Simulation summary

HSE06 predicts that Sr2Ca2SO3 (Imm2) has a calculated energy gap of 4.14 eV.
PBEsol predicts that a Li dopant on a Cd site in NaTlCdTe2 (C2/m) (1 of 6 replaced) has a substitutional energy of -0.35 eV.
PBEsol+DMFT predicts that a (101) film of ZrCo2Ni4 (about 11 Å thick (on the ordered crystal's own axes), with Pt for the outermost Ni) has a largest paramagnetic-state d-shell local moment at long times of 0.912 Bohr magnetons, a largest instantaneous d-shell magnetic moment of 1.660 Bohr magnetons and a mass enhancement m*/m of 2.049.
HSE06 gives a Ta dopant on a La site in double perovskite MgLa2GeO6 (1 of 6 replaced) a calculated largest eigenvalue gap in the neighborhood of the Fermi level of 3.455 eV and a calculated ε(lowest unoccupied) − ε(highest occupied) of 3.455 eV.
PBEsol predicts that V3W6Cr2 (C2/m) has a bulk modulus K of 280 GPa.
PBEsol gives a neutral O vacancy (site 1 of 3) in CaFeTaO5 (C2/c) (32-atom cell) a calculated largest eigenvalue gap in the neighborhood of the Fermi level of 1.064 eV and a calculated ε(lowest unoccupied) − ε(highest occupied) of 0.000 eV.
r²SCAN predicts that a (100) thin film of TaWO4 (~8 Å thick ({001} of the parent tetragonal lattice), outermost Ta replaced by Nb) (remark: doubtful: the cells may differ in a second way, such as a distortion that only some of them made, so their differences needn't come from the stated change) has a N(E) within ~0.2 eV of E_F of 0.247 states/eV per atom.
PBEsol gives CaLaPd2As2 (P-3m1) a N(E) within ~0.2 eV of E_F of 0.322 states/eV per atom.
BEEF-vdW gives an Al dopant on an Au site in TiAu4 (I4/m) (6.25% Al doping) (remark: doubtful: the average over energy may be far from the value at the Fermi level itself, and can even change the other way) a N(E) within ~0.4 eV of E_F of 0.781 states/eV per atom.
PET-OMat-S (machine-learned potential) gives a Zn dopant on a Fe site in iron dinitride (Pnnm) (1 of 8 replaced) a substitutional energy of 1.18 eV.
HLE16 gives Al3As2Sb (P63mc) an orientationally averaged effective hole mass (harmonic average) of 0.289 m_0.
PBEsol gives the (100) surface of Ag4Zn5 (I4/mmm) (d_slab = 12.4 Å) a specific surface energy of 1.17 J/m^2.
PBEsol gives Pt3Ni2CuAl6 (P2/m) a N(E) within ~0.4 eV of E_F of 0.347 states/eV per atom.
HSE06 gives Be3HgTe4 (P-43m) a volume per atom of 25.3 A^3/atom.
HSE06 gives the (010) surface of YHOS (P21/m) (d_slab = 5.8 Å) a specific surface energy of 0.77 J/m^2.
OFR2 predicts that Pd4Ga3Ge (R3) has a N(E) within ~0.4 eV of E_F of 0.240 states/eV per atom.
PBEsol predicts that a neutral Hf vacancy in La2Hf3O9 (I23) (supercell of 28 atoms) has a net magnetic moment of the simulation cell (spin only) of 4 Bohr magnetons and a maximum atom-resolved spin moment of 0.653 Bohr magnetons.
PBEsol gives a neutral Cu vacancy in Pt4AuCu (P4/mmm) (24-atom cell) a N(E) within ~0.4 eV of E_F of 1.148 states/eV per atom.
r²SCAN+rVV10 gives a neutral Pd vacancy (5-fold site) in BaPd2GeAs (I4/mmm) (relative to the pure elements, supercell of 30 atoms) a ΔE_f of 1.60 eV.
HSE06 gives a Si dopant on an O site (next to 4 Ca) in calcium pyrotantalate (Fd-3m) (1 of 28 replaced) a calculated largest eigenvalue gap in the neighborhood of the Fermi level of 2.445 eV, a calculated ε(lowest unoccupied) − ε(highest occupied) of 0.882 eV and a net magnetic moment of the simulation cell (spin only) of 2 Bohr magnetons.
r²SCAN gives a neutral N vacancy (next to 1 In and 5 Sc) in YSc4In3N8 (C2/m) (supercell of 32 atoms) a mean radial shift ⟨Δr⟩ of the defect's first neighbours (negative if inward) of 0.055 Å and a maximum displacement of a host atom from its unrelaxed position of 0.230 Å.
r²SCAN predicts that Y3Cu4Si2 (C2/m) has a N(E) within ~0.4 eV of E_F of 0.431 states/eV per atom.
r²SCAN predicts that the (001) surface of MgYSc (P4/nmm) (d_slab = 13.8 Å) has an electron work function of 2.81 eV.
HSE06+BSE gives Sr2Zr3O8 (C2/m) an E_b (lowest direct exciton) of 0.915 eV, a first bright exciton energy E_X of 4.879 eV and a refractive index at λ = 589 nm from the Bethe–Salpeter equation of 2.026.